Simulation summary

Within DFT (PBEsol), Sc3Ir2Sn3 (space group P-62m) is found to have an elastic stiffness coefficient c33 of 179.0 GPa, an elastic stiffness coefficient c44 of 71.90 GPa, a VRH Poisson's ratio of 0.268, a longitudinal wave speed c_L in a polycrystal of 4.619 km s⁻¹, a polycrystalline shear wave velocity of 2.600 km s⁻¹ and a Θ_D (elastic) of 321.0 K.
YInAl2N4 (space group I-4) was studied in hybrid DFT (HSE06), where its elastic stiffness coefficient c33 equals 174.6 GPa, its elastic stiffness coefficient c44 equals 109.4 GPa, its VRH Poisson's ratio equals 0.325, its longitudinal wave speed c_L in a polycrystal equals 7.111 km s⁻¹, its polycrystalline shear wave velocity equals 3.623 km s⁻¹ and its Θ_D (elastic) equals 511.9 K.
MgNi2Ga (space group P63/mmc) was studied in DFT (PBEsol), where its elastic stiffness coefficient c33 equals 126.5 GPa, its elastic stiffness coefficient c44 equals 44.52 GPa, its VRH Poisson's ratio equals 0.285, its longitudinal wave speed c_L in a polycrystal equals 5.186 km s⁻¹, its polycrystalline shear wave velocity equals 2.842 km s⁻¹ and its Θ_D (elastic) equals 394.7 K.
HfAu5Al (space group P4/mmm) was studied in DFT (PBEsol), where its elastic stiffness coefficient c33 equals 191.2 GPa, its elastic stiffness coefficient c44 equals 35.03 GPa, its VRH Poisson's ratio equals 0.409, its longitudinal wave speed c_L in a polycrystal equals 3.446 km s⁻¹, its polycrystalline shear wave velocity equals 1.354 km s⁻¹ and its Θ_D (elastic) equals 174.6 K.
Within hybrid DFT (HSE06), MgRh5 (space group P-62m) is found to have an elastic stiffness coefficient c33 of 409.3 GPa, an elastic stiffness coefficient c44 of 82.17 GPa, a VRH Poisson's ratio of 0.294, a longitudinal wave speed c_L in a polycrystal of 5.787 km s⁻¹, a polycrystalline shear wave velocity of 3.128 km s⁻¹ and a Θ_D (elastic) of 432.8 K.
Within DFT (PBEsol), ZrRhPt (space group P63/mmc) is found to have an elastic stiffness coefficient c33 of 380.9 GPa, an elastic stiffness coefficient c44 of 29.13 GPa, a Drude ħω_p (rms average over x, y and z) of 3.772 eV, a bare in-plane plasma frequency ω_p,ab of 3.566 eV, an unscreened plasma frequency along c of 4.154 eV and a product of resistivity and electron mean free path, averaged over directions of 14.49 10⁻¹⁶ Ω m².
ZrNbSiC (space group P-6m2) was studied in DFT (PBEsol), where its elastic stiffness coefficient c33 equals 294.0 GPa, its elastic stiffness coefficient c44 equals 157.7 GPa, its VRH Poisson's ratio equals 0.323, its longitudinal wave speed c_L in a polycrystal equals 6.762 km s⁻¹, its polycrystalline shear wave velocity equals 3.455 km s⁻¹ and its Θ_D (elastic) equals 471.4 K.
Within rVV10, LaH2I (space group P-3m1) is found to have an elastic stiffness coefficient c33 of 48.45 GPa, an elastic stiffness coefficient c44 of 9.44 GPa and a VRH Poisson's ratio of 0.261.
Within DFT (r2SCAN), SrCa3Zn2 (space group P4mm) is found to have an elastic stiffness coefficient c33 of 35.49 GPa, an elastic stiffness coefficient c44 of 15.82 GPa, a VRH Poisson's ratio of 0.231, a longitudinal wave speed c_L in a polycrystal of 3.926 km s⁻¹, a polycrystalline shear wave velocity of 2.323 km s⁻¹ and a Θ_D (elastic) of 241.3 K.
Li2GaAlO4 (space group I-4) was studied in DFT-LDA, where its elastic stiffness coefficient c33 equals 156.2 GPa, its elastic stiffness coefficient c44 equals 87.00 GPa, its VRH Poisson's ratio equals 0.292, its longitudinal wave speed c_L in a polycrystal equals 6.951 km s⁻¹, its polycrystalline shear wave velocity equals 3.764 km s⁻¹ and its Θ_D (elastic) equals 578.7 K.
Hf2ZrS3Te3 (space group P3m1) was studied in rVV10, where its elastic stiffness coefficient c33 equals 41.43 GPa, its elastic stiffness coefficient c44 equals 10.53 GPa and its VRH Poisson's ratio equals 0.248.
Within DFT (PBEsol), LaPt2As2 (space group I4/mmm) is found to have an elastic stiffness coefficient c33 of 189.0 GPa, an elastic stiffness coefficient c44 of 30.37 GPa, a Drude ħω_p (rms average over x, y and z) of 5.281 eV, a bare in-plane plasma frequency ω_p,ab of 5.954 eV, an unscreened plasma frequency along c of 3.573 eV and a product of resistivity and electron mean free path, averaged over directions of 12.38 10⁻¹⁶ Ω m².
Within hybrid DFT (HSE06), Hf2V3Co (space group R-3m) is found to have an elastic stiffness coefficient c33 of 268.3 GPa, an elastic stiffness coefficient c44 of 91.08 GPa, a VRH Poisson's ratio of 0.324, a longitudinal wave speed c_L in a polycrystal of 5.216 km s⁻¹, a polycrystalline shear wave velocity of 2.660 km s⁻¹ and a Θ_D (elastic) of 356.9 K.
Within DFT (PBEsol), NbAsP (space group P4/nmm) is found to have an elastic stiffness coefficient c33 of 299.3 GPa, an elastic stiffness coefficient c44 of 83.99 GPa, a Drude ħω_p (rms average over x, y and z) of 4.730 eV, a bare in-plane plasma frequency ω_p,ab of 5.160 eV, an unscreened plasma frequency along c of 3.724 eV and a product of resistivity and electron mean free path, averaged over directions of 12.88 10⁻¹⁶ Ω m².
Y3GaAl2N6 (space group P3m1) was studied in DFT (PBEsol), where its elastic stiffness coefficient c33 equals 218.8 GPa, its elastic stiffness coefficient c44 equals 28.71 GPa, its VRH Poisson's ratio equals 0.364, its longitudinal wave speed c_L in a polycrystal equals 6.453 km s⁻¹, its polycrystalline shear wave velocity equals 2.986 km s⁻¹ and its Θ_D (elastic) equals 413.2 K.
Within DFT (PBEsol), SrFe2PAs (space group I4mm) is found to have an elastic stiffness coefficient c33 of 82.59 GPa, an elastic stiffness coefficient c44 of 57.59 GPa, a VRH Poisson's ratio of 0.246, a longitudinal wave speed c_L in a polycrystal of 5.194 km s⁻¹, a polycrystalline shear wave velocity of 3.013 km s⁻¹ and a Θ_D (elastic) of 390.1 K.